Computed values

r²SCAN run on intermetallic Hf2Fe3Pt (No. 194) finished: interband ε2 (3 eV) = 15, interband ε2 (5 eV) = 8.4